Computed values

| crystal | space group | system | theory | remark | result |
|---|---|---|---|---|---|
| Y5Si3 | P63/mcm | Ge substituting for Si, 1 in 12 | rev-vdW-DF2 | - | density of states within about 0.4 eV of the Fermi level 0.658 states/eV per atom |
| hcp Cd | - | under +2% of biaxial strain in the (0001) plane | PBE | doubtful | density of states within about 0.4 eV of the Fermi level 0.337 states/eV per atom |
| Cu2FeSSe2 | P3m1 | - | RPBE | - | density of states within about 0.4 eV of the Fermi level 0.484 states/eV per atom; spin polarisation near the Fermi level -10.66 %; largest spin moment on one atom 2.583 μB |
| CaCu5-type YCo5 | - | cobalt-site zinc (6-fold site), 10% Zn | PBE | - | density of states within about 0.4 eV of the Fermi level 1.283 states/eV per atom; spin polarisation near the Fermi level -59.87 %; net spin moment of the cell 11.56 μB; largest spin moment on one atom 1.487 μB |
| CaCuP | P6_3/mmc | - | r²SCAN | - | density of states within about 0.4 eV of the Fermi level 0.164 states/eV per atom |
| CdNiO2 | R-3m | - | PBE | - | density of states within about 0.4 eV of the Fermi level 0.130 states/eV per atom; spin polarisation near the Fermi level -31.58 %; largest spin moment on one atom 1.539 μB |
| TaNb2N3 | P-6m2 | P substituting for N (next to 6 Nb), 1 in 12 | PBEsol | - | density of states within about 0.4 eV of the Fermi level 0.126 states/eV per atom |
| RuNi | R-3m | - | PBE | - | density of states within about 0.4 eV of the Fermi level 1.394 states/eV per atom |
| ordered Zr0.5Ti0.5N | R-3m | - | r²SCAN | - | density of states within about 0.4 eV of the Fermi level 0.396 states/eV per atom |
| Ga4Al2N5P | P3m1 | neutral gallium-site vacancy (site 4 of 4), 36-atom cell | LDA | doubtful | density of states within about 0.4 eV of the Fermi level 0.182 states/eV per atom |
| Ga4C | R-3m | - | PBEsol | - | density of states within about 0.4 eV of the Fermi level 0.288 states/eV per atom |
| HfNbCN | R3m | neutral interstitial oxygen atom, 28-atom cell | PBEsol | - | density of states within about 0.4 eV of the Fermi level 0.296 states/eV per atom |
| Sn3Si3C2Ge4 | Pmm2 | - | r²SCAN | - | density of states within about 0.4 eV of the Fermi level 0.112 states/eV per atom |
| Ni2CuSn | Amm2 | Ga substituting for Sn (site 1 of 2), 1 in 8 | r²SCAN | - | density of states within about 0.4 eV of the Fermi level 0.572 states/eV per atom |
| TiGeSi | F222 | silicon-site zinc, 1 in 12 | r²SCAN | - | density of states within about 0.4 eV of the Fermi level 0.394 states/eV per atom |
| W | Im-3m | neutral W vacancy, 32-atom cell | PBE | - | density of states within about 0.4 eV of the Fermi level 0.480 states/eV per atom |